formula, symmetry, system, method, remark, result
Hg3STe2(010) surface, Cmc2_1, 7.7 Å thick film, DFT-LDA, -, ionization potential 5.35 eV
Ge3In2Mg3N8, P-4, "Sb substituting for Ge (site 2 of 2), sublattice concentration 1/6", DFT (r2SCAN), -, cell parameter a 4.782 angstrom; lattice parameter c 9.142 angstrom; average bond length at the dopant site (4 nearest neighbors) 2.073 angstrom; ΔV/V (per-atom volumes) 2.990 %
AgAl(001) surface, Fd-3m, 8.0 Å thick film, hybrid DFT (HSE06), -, theoretical E_gap 0.00 eV
InGa3PSb3, Amm2, "Bi substituting for Sb (next to 3 Ga and 1 In), 1 in 12", hybrid DFT (HSE06), -, theoretical largest energy gap near the Fermi level 0.475 eV; theoretical energy of the lowest unoccupied state relative to the highest occupied state 0.475 eV
HfZrGa2, I41md, "(110) surface, 8.1 Å film", HISS, -, electron work function 4.49 eV
Cu2PrSn2, P4/nmm, -, SOGGA, -, N(E) within ~0.2 eV of E_F 1.894 states/eV per atom; degree of spin polarisation around E_F 80.02 %; highest spin magnetic moment among all atomic sites 2.008 μ_B
L10 AuCu, -, "Sc substituting for Cu, sublattice concentration 1/16", r2SCAN+SOC, doubtful: it includes the strain energy of another functional's geometry, substitution energy -1.65 eV
CdHg4S5(010) surface, Cm, 4.2 Å thick film, DFT (r2SCAN), -, surface energy per unit area 0.23 J/m2
As3GaLa2Pd4, C222, -, hybrid DFT (HSE06), -, N(E) within ~0.4 eV of E_F 0.354 states/eV per atom
stannite Cu2HgSiTe4, I-42m, "Se substituting for Te, 1 in 16", DFT (r2SCAN), -, substitution energy -0.29 eV
CrNbSi(10-10) surface, P-62m, 5.7 Å thick film, hybrid DFT (HSE06), doubtful: it includes the strain energy of another functional's geometry, surface energy per unit area 2.24 J/m2
L12 Fe3Ni, Pm-3m, "(111) surface, 8.0 Å film", DFT (PBEsol), -, electron work function 5.10 eV